Computed values

Within rigid-ion Morse (force field), TiSnBa2O6 (P4/mmm, #123) (+3% biaxial strain in the (110) plane) is found to have a volume of 13.9 Å³ per atom.

Within PET-OMat-S (machine-learned potential), Dy2IrNi (Fm-3m) (+1.5% uniaxial strain along [001]) is found to have a volume of 19.8 Å³ per atom.

InV4C3 (P6_3/mmc, #194) was studied in DFT-PBE, where its volume equals 11.1 Å³ per atom.

Within DFT-PBE, FeTeS (Pmn21) is found to have a volume of 17.7 Å³ per atom.

Ba2LaTaO6 (R-3) was studied in PET-OMAD-S (machine-learned potential), where its volume equals 16.1 Å³ per atom.

ZrTa2N3 (C2/m) was studied in MACE-MPA-0 (machine-learned potential), where its volume equals 11.4 Å³ per atom.

CdSiN2 (R3m, #160) was studied in PBE+D4, where its volume equals 12.3 Å³ per atom.

Within DFT-PBEsol, VCr3TaN5 (Cm, #8) (+3.6% uniaxial strain along [010]) is found to have a volume of 8.8 Å³ per atom.